Computed values

Compound; Symmetry; Case; Method; Remark; Result
H_O in a-InGaO (In:Ga = 1:2); -; mean across sites; HSE06 + transition-state theory with r2SCAN prefactors; "a learned potential made the glass; not checked against measurements"; "log10 of the lowest-barrier hop's rate per second (charge +1, from H on metal to a hydroxyl, at 100 °C) -2.5; log10 of the lowest-barrier hop's rate per second (charge +1, from H on metal to a hydroxyl, at 250 °C) 2.0; log10 of the lowest-barrier hop's rate per second (charge +1, from H on metal to a hydroxyl, at 400 °C) 4.5"
dissociative electron ionisation of an isolated RuF₂(OH) molecule into RuF(OH)⁺, atomic fluorine and 2 outgoing electrons; -; -; CCSD(T)//ωB97X-D3(BJ); "not checked against measurements; a ground state's spin is unsure"; thermochemical threshold energy at 0 K 13.05 eV
amorphous SiO₂ with a surface fluorine density of 4.1 nm⁻²; -; "N atom (bonded to H and 2 C; donating an H bond to F) of intact adsorbed imidazole, adsorbate coverage of 0.69 per nm²"; HSE06 ΔSCF on r2SCAN+rVV10 geometries; "not checked against measurements; one small patch, and a learned potential made the glass; the surface is metastable, as it has a lower form"; core-level N 1s binding-energy shift (relative to N bonded to H and 2 C in gaseous imidazole) 1.12 eV
Ga-Zn-O in the amorphous phase (Ga:Zn at. ratio 1:5); -; "O atom (bonded to 1 Ga and 3 Zn; 2.80 Å from the defect) at an O vacancy holding one H (charge -1; as H on metal; the missing O was bonded to 1 Ga and 3 Zn; nearest metals Zn at 1.4 Å, Zn at 1.9 Å, Zn at 2.0 Å, Ga at 2.3 Å and Zn at 3.3 Å)"; LAK on r2SCAN geometries; "such values missed their lab check; a learned potential made the glass; it may ionize in a larger cell; metals trap two of the electrons, and in HSE06 such forms are almost never as stable as charge +1"; quadrupole coupling C_Q of ¹⁷O 2.26 MHz
the gas-phase dissociative ionization e⁻ + MoO2Cl → MoO2⁺ + Cl + 2 e⁻; -; -; PBE0-D3(BJ)//ωB97X-D3(BJ); not checked against measurements; thermochemical threshold energy at 0 K 13.21 eV
diamond-cubic Ge; Fd-3m; interstitial Li, charge +1, no free-carrier scattering, 1e20 defects/cm³; PBEsol (partly with r2SCAN force constants) + T-matrix and Boltzmann transport; "the same calculation in r2SCAN missed its lab check on dopants that give free carriers; the host's gap nearly or wholly closes in this functional"; lattice thermal conductivity at 300 K (with only the defect's force-constant change, as if it had no mass) 45.4 W/(m K)
the gas-phase dissociative ionization e⁻ + AlCl2(OSiH3) → AlCl(OSiH3) + Cl⁺ + 2 e⁻; -; -; PBE0-D3(BJ)//ωB97X-D3(BJ); not checked against measurements; thermochemical threshold energy at 0 K 17.84 eV
dissociative electron ionisation of an isolated CFCl₂I molecule into CFCl₂⁺, atomic iodine and 2 outgoing electrons; -; -; PBE0-D3(BJ)//ωB97X-D3(BJ); -; thermochemical threshold energy at 0 K 10.00 eV